First-principles data

rev-vdW-DF2 predicts that interstitial fluorine in the subsurface region of stepped Mo(321) (F coverage 5.4 atoms/nm² (3 per cell), most weakly bound atom at its most stable site 2.15–4.3 Å below the surface, the rest staying adsorbed) has a height of F above the clean surface's top atoms of -4.81 Å, a distance from F to the nearest Mo of 2.04 Å, a distance from F to the nearest other F of the layer of 6.68 Å and a Bader charge of F of -0.81 e.
rev-vdW-DF2 gives stepped Ir(211) with one Ir atom at a depth of 4.6 Å replaced by F a height of F above the clean surface's top atoms of -4.05 Å, a displacement of F from the lattice site of 0.54 Å, a distance from F to the nearest Ir of 2.28 Å, a Bader charge of F of -0.63 e and a largest displacement of a host atom of 0.07 Å.
rev-vdW-DF2 predicts that F in place of one Si atom 4.5 Å below the Si-terminated IrSi(011) surface (axes b < a < c) has a height of F above the clean surface's top atoms of -4.39 Å, a displacement of F from the lattice site of 0.49 Å, a distance from F to the nearest Ir of 2.18 Å, a Bader charge of F of -0.67 e and a largest displacement of a host atom of 0.24 Å.
rev-vdW-DF2 gives fluorine substituting for a single silicon atom 3.1 Å beneath the nickel-terminated (100) surface of delta-Ni2Si (b < a < c setting) a height of F above the clean surface's top atoms of -3.15 Å, a displacement of F from the lattice site of 0.12 Å, a distance from F to the nearest Ni of 2.22 Å, a Bader charge of F of -0.73 e and a largest displacement of a host atom of 0.19 Å.
rev-vdW-DF2 gives one F atom replacing one Si atom 0.4 Å under the Si-terminated (021) face of ZrSi2 (axes c < a < b, F relaxes off the site) a height of F above the clean surface's top atoms of 0.84 Å, a displacement of F from the lattice site of 2.02 Å, a distance from F to the nearest Zr of 1.93 Å, a Bader charge of F of -0.69 e and a largest displacement of a host atom of 0.28 Å.
rev-vdW-DF2 gives F incorporated interstitially just under the mixed Al–Ir termination of IrAl(110) (F: 2.0 at./nm², strongest-binding site ≤ 2.15 Å deep) (remark: a whole plane shifted sideways, so it may depend on the slab's size) a height of F above the clean surface's top atoms of -1.19 Å, a distance from F to the nearest Al of 1.87 Å, a distance from F to the nearest Ir of 2.26 Å and a Bader charge of F of -0.93 e.
rev-vdW-DF2 gives F at a subsurface interstitial site of Cu(111) (2.0 fluorine atoms per nm², in the most stable of the sites lying 2.15 to 4.3 Å under the surface) a height of F above the clean surface's top atoms of -3.24 Å, a distance from F to the nearest Cu of 1.93 Å and a Bader charge of F of -0.73 e.
rev-vdW-DF2 gives the atomic F adsorbate on the Rh(111) slab (F at 1.8 at./nm², strongest binding site) a height of F above the clean surface's top atoms of 1.59 Å, a distance from F to the nearest Rh of 2.25 Å and a Bader charge of F of -0.61 e.
rev-vdW-DF2 predicts that the transition-state structure for F diffusing into Al3Sc(111) (Al/Sc termination) (θ_F = 1.1 atoms/nm², between the lowest surface minimum and the lowest subsurface minimum at depth ≤ 2.15 Å) has a height of F above the clean surface's top atoms of -0.94 Å, a distance from F to the nearest Al of 1.94 Å, a distance from F to the nearest Sc of 2.24 Å and a Bader charge of F of -1.06 e.
rev-vdW-DF2 gives atomic fluorine adsorbed on the Al–Rh-terminated (110) surface of RhAl (F at 1.3 at./nm², strongest binding site) (remark: has an imaginary mode, so a lower structure may lie near) a height of F above the clean surface's top atoms of 1.97 Å, a distance from F to the nearest Al of 1.71 Å and a Bader charge of F of -0.85 e.
rev-vdW-DF2 gives the F_Si defect in the topmost plane of the Si-terminated (111) surface of CoSi2 a height of F above the clean surface's top atoms of 0.30 Å, a displacement of F from the lattice site of 0.72 Å, a distance from F to the nearest Co of 2.10 Å, a distance from F to the nearest Si of 2.41 Å, a Bader charge of F of -0.70 e and a largest displacement of a host atom of 0.09 Å.
rev-vdW-DF2 gives F incorporated interstitially just under the mixed Ni–Si termination of NiSi(111) (axes b < a < c, the most weakly bound atom of an adsorbed layer of 10.4 F atoms/nm² (8 per cell), with the others left on the surface, most stable site up to 2.15 Å deep) (remark: metastable, as a structure with another adatom moved lies lower) a height of F above the clean surface's top atoms of -1.87 Å, a distance from F to the nearest Si of 1.74 Å, a distance from F to the nearest Ni of 1.94 Å, a distance from F to the nearest other F of the layer of 3.96 Å and a Bader charge of F of -0.89 e.